First-principles data

r²SCAN gives the (110) facet of RuTa₄ (I4/m) (10.2 Å thick film) a specific surface energy of 3.4 J/m^2.

r²SCAN gives the (100) surface of MgZn4Se5 (I-4) (18.0 Å film) a VBM depth below vacuum of 6.0 eV.

r²SCAN gives a neutral niobium-on-tantalum antisite defect (Nb_Ta) in NbTa₂TiC₄ (P4/mmm) (cell size N_atoms = 32) an average outward movement of the atoms coordinating the defect site of 0.013 angstrom and a maximum atomic displacement in the host lattice of 0.017 angstrom.

GGA-PBEsol predicts that Ni2CuAgInSn (Amm2) has a volume per atom of 17 Å^3/atom.

HSE predicts that Zn substituting for Si in Y2PtSi3 (P6/mmm) (1 in 12) has a density of states within about 0.4 eV of the Fermi energy of 0.303 states/eV per atom.

GGA-PBEsol gives a film with its surfaces parallel to the (001) planes of Sn₆Fe₄Y (film thickness ~9 Å, plane indexed on the ordered lattice, Pb replacing the outermost Sn atoms) a magnetic moment of 0.6 Bohr magnetons per atom.

r2SCAN+D3(BJ) predicts that a neutral Ba vacancy (14-fold site) in Ba3Al5 (P63/mmc) (32-atom cell, Al-rich) has a formation energy E_f of 1.7 eV.

GGA-PBEsol predicts that the (001) facet of PtZrSi₂ (Cmcm) (7.8 Å thick film) has a specific surface energy of 1.7 J/m^2.